LDA gives the (010) surface of Hf3Ni2Si3 (space group Cmcm) (no spin) a vacuum work function of 3.7 eV.
the RPA on parting layers (on PBEsol's orbitals, with r2SCAN+U+rVV10's spacing and relaxation) predicts that Tl2BaO2 (space group R-3m) has an exfoliation energy in the random phase approximation of 18.2 meV/Å^2.
r2SCAN+U+rVV10 predicts that tetragonal GdNaO8W2 (space group I-4) (remark: the magnetic order is undecided) has a largest local moment of 6.89 Bohr magnetons, a saturation magnetisation μ_0M_s of 0.54 T and a min(E_non-FM) − EFM of 0.0 meV per magnetic atom.
HSEsol predicts that Cl40SnTl24Zn7 (space group Cm) (no spin) has a calculated bandgap of 3.8 eV.
r2SCAN+rVV10 predicts that the (310) surface of Cd2SSe2Zn (space group Cmc21) has a surface formation energy of 0.5 J/m^2.
the study of doping limits (r2SCAN, against HSE06's band edges) predicts that HgMg2S4Zn (space group I-42m) has an n-type pinning energy below the CBM of 0.07 eV and a lowest Fermi level attainable by p-type doping, referenced to the VBM of 0.39 eV.
HSE06 gives As2GeTe4 (space group R3m) a calculated smallest valence-to-conduction band separation at the same k-point of 0.05 eV and a calculated band gap in the presence of spin-orbit coupling of 0.00 eV.
HSE06 gives Li4Ge5O12 (space group P-1) a calculated smallest valence-to-conduction band separation at the same k-point of 5.14 eV.
r2SCAN gives Ho3GaS6 (space group Cmc21) a volume per atom of 22 Å³/atom.
r2SCAN+rVV10 gives Ni2CrTe3 (space group P21/m) a formation energy from the elements of -0.2 eV per atom.
DD-r2SCANH with spin-orbit coupling predicts that Br4Rb2Sr (space group Pbam) has an offset of the lowest direct gap above the band gap computed with DD-r²SCANH of 0.00 eV.
r2SCAN gives the (110) surface of ZrNbN (space group P4/nmm) a surface formation energy of 1.9 J/m^2.
r2SCAN predicts that Bi3Ge6MoO18 (space group P3) has a volume per atom of 15 Å³/atom.
r2SCAN predicts that Ti2Mn4Al3 (space group P-3m1) has a magnetic moment per atom of 0.0 μB per atom.
RPBE gives the (010) surface of IrTh (space group Cmcm) an adsorption energy of atomic hydrogen at the GGA-RPBE level of -0.25 eV, an adsorption energy of atomic sulfur at the GGA-RPBE level of -1.40 eV and a DFT-RPBE ΔΔE_ads(H − S) of 1.15 eV.
r2SCAN predicts that BaRhSn4 (space group Cmcm) has a magnetic moment per atom of 0.0 μB per atom.
r2SCAN gives Sc5Ga2Sb2 (space group Cmce) a mass density of 5.05 g/cm^3, a formation energy ΔEcp relative to the most competing phases of -30 meV/atom, a cohesive energy per atom of 4.34 eV per atom and a DOS at the Fermi level of 0.40 per eV per atom.
HSE06 predicts that AuK2Sb (space group Cmcm) has a calculated bandgap of 1.5 eV.
r2SCAN gives Rh2SiSr2 (space group C2/c) a calculated bandgap of 0.0 eV.
r2SCAN predicts that the neutral Ca vacancy in Ca4Ga3Pt (space group Pmm2) (Ca-rich) has a formation enthalpy of 1.8 eV.
r2SCAN+U gives CrF3K (space group C2/m) a formation energy from the elements of -2.9 eV per atom.
r2SCAN gives AlCoFe6 (space group R-3m) an incompressibility of 174 GPa.
r2SCAN+rVV10 gives MgCd2Se2S (space group Cmc21) a mass density of 4.61 g/cm^3, a formation energy ΔEcp relative to the most competing phases of 42 meV/atom and a cohesive energy per atom of 3.17 eV per atom.
r2SCAN gives Cs2Li2O4Ti (space group P-1) an energy of the self-trapped hole level above the valence band maximum of 1.52 eV and a hole self-trapping energy of 0.60 eV.
LDA gives BiS2Sc4 (space group Pnma) an incompressibility of 96 GPa.
r2SCAN+rVV10 gives MgSn3 (space group Pm-3m) a modulus of elasticity in shear of 13 GPa and an E-modulus of 36 GPa.
r2SCAN predicts that the (11-23) surface of Cu6Ge (space group R-3m) has a surface formation energy of 1.5 J/m^2.
r2SCAN+U gives Mg3O24P6V4 (space group P-1) a magnetic moment per atom of 0.0 μB per atom.
DD-r2SCANH with spin-orbit coupling predicts that orthorhombic LaYO3 (space group Pnma) has a calculated bandgap of 7.3 eV.
HSE06 gives CuNaSe (space group P4/nmm) a calculated bandgap of 1.3 eV.
r2SCAN gives the (010) surface of B2BeC2 (space group Pmmn) a surface formation energy of 1.0 J/m^2.
r2SCAN predicts that ordered ScTe0.5S0.5 (space group R3m) has a particle elongation (Gibbs–Wulff construction) of 1, a flatness of the Wulff construction of 1.044, an area-weighted mean surface energy from the Wulff construction of 0.75 J/m^2, an energy of formation of a 5 nm nanocrystal of -1.585 eV per atom and a sphericity of the Wulff shape of 0.90.